| Compound | Space group | Method | Result | experiment |
|---|---|---|---|---|
| tetragonal Rb2IF | P4/mmm, no. 123 | LDA | mean atomic volume 36.7 Å^3/atom | - |
| tetragonal Ga2AlAs3 | I-4m2, no. 119 | HSE06@PBE | computed smallest direct gap 1.629 eV | - |
| diamond cubic Si | Fd-3m | HSE06 | computed smallest direct gap 3.344 eV | smallest direct gap 3.4 eV (298 K, at Γ) |
| tetragonal WAs | I41md, no. 109 | WC | DOS within ~0.2 eV of EF 0.635 states/eV per atom; Fermi-surface average of vF 4.084 10⁵ m/s | - |
| tetragonal TaRuRhTi | P4mm, no. 99 | r2SCAN | DOS within ~0.2 eV of EF 0.774 states/eV per atom; Fermi-surface average of vF 3.850 10⁵ m/s; Drude plasma energy ħω_p averaged over directions 5.233 eV; in-plane Drude plasma frequency 5.093 eV; intraband plasma frequency ωp (E ∥ c) 5.502 eV; direction-averaged ρλ 8.542 10⁻¹⁶ Ω m² | - |
| rock-salt scandium antimonide | Fm-3m, no. 225 | PBEsol | electrical resistivity at 300 K 15.3 μΩ-cm | - |
| hexagonal NbTaRuC | P-6m2, no. 187 | BLYP | DOS within ~0.2 eV of EF 0.625 states/eV per atom | - |
| InAuAgSb | P3m1 | PET-OMat-S (machine-learned potential) | formation energy per atom -0.09 eV atom⁻¹ | - |